With rev-vdW-DF2, we obtain for adsorbed AlF2I on Al-terminated Ni2Al3(10-11) (remark: this method missed its lab check on binding energies) a harmonic-oscillator adsorption free energy at 10 Pa, 200 °C of -1.38 eV, a harmonic-oscillator adsorption free energy at 10 Pa, 300 °C of -1.11 eV and a harmonic-oscillator adsorption free energy at 10 Pa, 400 °C of -0.85 eV. With rev-vdW-DF2, we obtain for CH2CCH2 adsorbed on Al/Cu-terminated η2-CuAl (001) (b < c < a axis convention) (remark: this method missed its lab check on binding energies) a harmonic-oscillator adsorption free energy at 10 Pa, 200 °C of -1.03 eV, a harmonic-oscillator adsorption free energy at 10 Pa, 300 °C of -0.76 eV and a harmonic-oscillator adsorption free energy at 10 Pa, 400 °C of -0.48 eV. Calculations on cyclo[CH2CH2CH2CH2CH2] adsorbed on Pt(111) with r2SCAN+rVV10//rev-vdW-DF2 (remark: the same calculation in rev-vdW-DF2 missed its lab check on binding energies) yield a harmonic-oscillator adsorption free energy at 10 Pa, 200 °C of 0.34 eV, a harmonic-oscillator adsorption free energy at 10 Pa, 300 °C of 0.58 eV and a harmonic-oscillator adsorption free energy at 10 Pa, 400 °C of 0.82 eV. Calculations on CH2NCCH adsorbate on Al/Cu-terminated θ-phase CuAl2(101) with RPBE//rev-vdW-DF2 (remark: the same calculation in rev-vdW-DF2 missed its lab check on binding energies) yield a harmonic-oscillator adsorption free energy at 10 Pa, 200 °C of -0.20 eV, a harmonic-oscillator adsorption free energy at 10 Pa, 300 °C of 0.09 eV and a harmonic-oscillator adsorption free energy at 10 Pa, 400 °C of 0.38 eV.